DFT results

The reaction [C5H7O2]* + Mo(C6H6)2 → [C5H7O2]Mo(C6H6)* + C6H6 at a full inhibitor layer of acetylacetone (enol) (bound by Hacac + OH* → C5H7O2* + H2O; 3.6 per nm²) on a-Al2O3 with a surface OH coverage of 7.2 per nm² (surface cell area 1.11 nm²) was studied in HSE06-D3(BJ)//r2SCAN+rVV10 (remark: not checked against measurements; from a constrained structure, not a true saddle; one patch of a glass that a learned potential made; the slab has a lower form; the top may be a constrained point on the way into the layer; the true top may be higher), where its ETS − EIS, with the adsorbed state as initial state (IS) equals 2.21 eV.
Within rev-vdW-DF2//r2SCAN+rVV10, the ligand transfer F* + SiCl3(CH3) → Cl* + SiFCl2(CH3), which hands Cl to a top Si atom (originally bonded to 3 O and 1 F) on α-cristobalite SiO2(101), θ(F) = 4.9 nm⁻² (1.63 nm² supercell) (remark: r2SCAN+rVV10 missed its lab check on barriers) is found to have a forward activation barrier starting from the adsorbed reactant of 1.97 eV, a transition state energy with respect to the separated reactants of 1.66 eV, a reverse barrier from the adsorbed products of 1.88 eV and an overall energy barrier, desorption included (largest energy rise from any state to any later state) of 1.97 eV.
Within r2SCAN+rVV10, the reaction C6H5S* + H* → PhSH at a full inhibitor layer of benzenethiol (bound by PhSH + NH2* → C6H5S* + NH3; 3.4 per nm²) on a-Si3N4 with an areal density of 4.3 per nm² for NH2 and 4.3 per nm² for NH (surface cell area 1.16 nm²) (remark: this method missed its lab check on layers' densities and losses; from a constrained structure, not a true saddle; its edge-sharing tetrahedra may be unusually reactive; one patch of a glass that a learned potential made; the slab has a lower form) is found to have a reaction barrier of 2.90 eV.
Within HSE06-D3(BJ)//r2SCAN+rVV10, the reaction Si-H* + SiMe3(NMe2) → Si-SiMe3* + HNMe2 (SiMe3(NMe2) = (dimethylamino)trimethylsilane) on Si(110):H with one Si–H bond per top-layer atom (surface cell area 1.25 nm²) (remark: r2SCAN+rVV10 missed its lab check on barriers; a higher saddle may lie on the way; the saddle covers only part of the step) is found to have an ETS − EIS, with the adsorbed state as initial state (IS) of 1.56 eV and an ETS relative to the separated reactants of 1.04 eV.